Compound & System & Method & Remark & Result \\
\hline
gas-phase dissociative ionization e⁻ + SeH(OtBu) → SeH + OtBu⁺ (rearranged) + 2 e⁻ & - & r2SCAN-D4//ωB97X-D3(BJ) & not checked against measurements & thermodynamic threshold (T = 0 K) 7.98 eV \\
β-Si$_{3}$N$_{4}$(0001) surface with 6.0 NH$_{2}$ and 6.0 NH groups per nm² & C atom (in C5H5Mg; bonded to H and 2 C; one of 3 alike) of the adsorbed product of the step N-H* + MgCp2 → N-Mg(C5H5)* + CpH, coverage 0.67 per nm² & r2SCAN on r2SCAN+rVV10 geometries & the product may have lower forms & C Bader charge (ground state) -0.04 e; Bader charge of C with the core hole (hole charge included) -1.23 e; screening electrons gained by the adsorbate with the core hole (Bader count, which overstates charge transfer) 0.10; spread of initial-state C 1s binding-energy shifts over like sites (maximum minus minimum) 0.20 eV \\
H-terminated Si$_{0.5}$Ge$_{0.5}$(100)-(2×1) (one H per dimer atom) & F atom (in C5H3F6O2; bonded to C; one of 6 alike) of reacted hexafluoroacetylacetone (enol) (turned into C5H3F6O2 (with H from the slab, on Si)), coverage 0.82 per nm² & r2SCAN ΔSCF on r2SCAN+rVV10 geometries & not checked against measurements; one random arrangement of the alloy; other products may be lower & F 1s BE shift (ref. C-bonded F in Hhfac gas, 1.34 Å from its non-H neighbor) -1.85 eV; initial-state part of the F 1s shift (relative to F bonded to C in gaseous Hhfac, 1.34 Å from its heavy neighbour) -0.95 eV; final-state (screening) part of the F 1s shift (relative to F bonded to C in gaseous Hhfac, 1.34 Å from its heavy neighbour) -0.90 eV \\
Br in place of one Si atom 3.1 Å below the Si-terminated C54-TiSi2(111) surface & axes a < b < c & rev-vdW-DF2 & the clean surface is partly reconstructed & Br height above the topmost atoms of the clean surface -3.13 Å; Br off-centering distance 0.05 Å; nearest-neighbor Br–Ti distance 2.54 Å; nearest-neighbor Br–Si distance 2.74 Å; Bader effective charge of Br -0.72 e; max. host atom displacement 0.33 Å \\
hydroxylated α-cristobalite SiO$_{2}$(101) with 4.9 single silanols per nm² & reaction O-SiH(NMe2)2* + H2O → O-SiH(NMe2)(OH)* + HNMe2 (co-reactant's ligand exchange; following O-H* + SiH(NMe2)3 → O-SiH(NMe2)2* + HNMe2; the grafted Si is bonded to one O of the surface), 1.63 nm² cell & transition-state theory on ωB97M-V//r2SCAN+rVV10 & r2SCAN+rVV10 missed its lab check on barriers; a higher saddle may lie on the way & log10 of the rate coefficient in s⁻¹ for crossing the barrier out of the adsorbed state at 300 °C 4.4; log10 of the rate coefficient in s⁻¹ for crossing the barrier out of the adsorbed state at 400 °C 5.5 \\
otherwise uncovered (10$\bar{1}$0) surface of GaN & reaction C2H5* + H* → C2H6(g) (recombinative desorption) at two bonded surface atoms (Ga-C2H5 and N-H), 1.32 nm² cell & transition-state theory on r2SCAN+rVV10 & this method missed its lab check on barriers & base-10 logarithm of the barrier-crossing rate constant in s⁻¹ at 700 °C 1.6; base-10 logarithm of the barrier-crossing rate constant in s⁻¹ at 900 °C 3.6; base-10 logarithm of the barrier-crossing rate constant in s⁻¹ at 1100 °C 5.1 \\
isolated neutral Tc–Ir diatomic system & lowest electronic state found, classical scattering by the repulsive part of the potential, by centre-of-mass energy & scalar-relativistic PBE0 & not checked against measurements & transport cross-section σ$_{tr}$ at E = 100 eV 4.80 Å²; transport cross-section σ$_{tr}$ at E = 300 eV 3.30 Å²; transport cross-section σ$_{tr}$ at E = 1000 eV 1.98 Å²; transport cross-section σ$_{tr}$ at E = 3000 eV 1.12 Å² \\
W (110), bare & reaction HfCp(OMe)3 → C8H13HfO3* + H* (by C-H scission; HfCp(OMe)3 = (cyclopentadienyl)trimethoxohafnium) at a full inhibitor layer of butanethiol (bound by BuSH → C4H9* + S* + ½ H2; 2.7 per nm²), less one molecule per cell,, 1.48 nm² cell, gas at 10 Pa & transition-state theory on r2SCAN+rVV10 & not checked against measurements; assumes that the H is carried off; with estimated vibrations & log10(r$_{net}$ / s⁻¹) per site at 150 °C, competing reactions neglected 4.1; log10(r$_{net}$ / s⁻¹) per site at 250 °C, competing reactions neglected 4.1; log10(r$_{net}$ / s⁻¹) per site at 350 °C, competing reactions neglected 3.2 \\
head-to-tail 90° (101) domain wall in tetragonal PbTiO$_{3}$ containing a substitutional Sr_Pb defect & charge 0, defect at (0, 0, 0) of the non-polar parent's cell, one defect per 89 Å² of wall & r2SCAN on r2SCAN+rVV10 geometries & not checked against measurements & E$_{bind}$ (defect–wall, positive when attractive) 0.042 eV; abs(E$_{domain}$ 1 − E$_{domain}$ 2) of the defect 0.000 eV \\
amorphous Si$_{2}$N$_{2}$O substrate exposing 1.7 NH$_{2}$, 3.4 OH and 3.4 NH sites per square nanometer & reaction O-H* + SiMe3(NMe2) → O-SiMe3* + HNMe2 (SiMe3(NMe2) = (dimethylamino)trimethylsilane), 1.18 nm² cell, gas at 10 Pa & transition-state theory on rev-vdW-DF2//r2SCAN+rVV10 & this method missed its lab check on sticking probabilities; its edge-sharing tetrahedra may be unusually reactive; one patch of a glass that a learned potential made; the slab has a lower form & activation energy of the reaction from the adsorbed state, from the local Arrhenius slope at 250 °C 0.51 eV; log10 of the first-order rate constant for reaction of the adsorbed species, in s⁻¹, at 250 °C 6.5; log10(k_−1/s⁻¹) for the reverse step at 250 °C 0.7; log10 of the reaction probability per impingement at T = 250 °C -5.6 \\
In-site-doped InP (F-43m) with 6.1×10²⁰ Si atoms per cm³ (3.12% of that sublattice) & periodic array of neutral dopants, at the undoped r2SCAN+rVV10 lattice, no spin-orbit coupling & HSE06 on r2SCAN geometries & this method missed its lab check & shift of the absorption onset to higher energy on filling the rigid bands of the undoped host with as many electrons 1.084 eV; Drude effective mass of the dopant-free host with as many conduction electrons, modelled with rigid bands 0.268 m₀; rigid-band unscreened plasma energy of the pristine host at equal electron density 1.78 eV \\
polar orthorhombic (Pca21) ZrO2 with Sr on 3.12% of the cation sites and compensating vacancies on 1.56% of the O sites & (001) film at 0% biaxial strain, one quasi-random Zr31SrO63 cell, single domain, axis 1 the long one and 3 along the polarization as counted from fluorite & PBEsol & not checked against measurements & substrate-clamped piezoelectric constant d$_{33}$,f in the out-of-plane direction -4.27 pm/V \\